1. ordered PtSe₁.₆Te₀.₄ in P3̄m1, neutral Se antisite on the Pt site (SePt) (site 2 of 3), pure-element reservoirs, 45-atom supercell: vdW-DF3-opt2 (remark: doubtful: it includes the strain energy of another functional's geometry) formation enthalpy 1.4 eV
2. ordered Cd₀.₆Zn₀.₄Te in I4̄m2, neutral Cd vacancy (VCd) (site 1 of 2), pure-element reservoirs, 30-atom supercell: DFT-PBEsol formation enthalpy 2.5 eV